According to hybrid DFT (HSE06), the O-site Cl dopant in a-InGaZnO4 (270 K/ps quench) (O site originally coordinated by Ga (1.84 Å), two Zn (2.05 and 2.18 Å) and In (2.14 Å)) (remark: a learned potential made the glass; not checked against measurements; one site in one model; includes a lasting rearrangement of the glass) has an incorporation energy of ½Cl2 into the O vacancy (initial charge 0, final charge +1, Fermi energy at the CBM, negative if exothermic) of -1.80 eV and an incorporation energy of ½Cl2 into the O vacancy (initial charge +2, final charge +1, Fermi energy at the CBM, negative if exothermic) of -2.98 eV.

According to DD-PBE0 on HSE06 geometries, a S–Ga defect pair (S_As–Ga_As) in zinc blende gallium(III) arsenide (space group F-43m, No. 216) (charge +1, spin 1, about Cs symmetry, nucleus: S with 4 Ga at 2.44 to 2.50 Å, part of the defect, 4.03 Å from the atom with the most spin) (remark: the ground state is unsure; the isotropic part lacks core polarization) has an isotropic ³³S hyperfine constant of -0.64 MHz and a uniaxial hyperfine constant (A∥ − a)/2 of sulfur-33 of 0.25 MHz.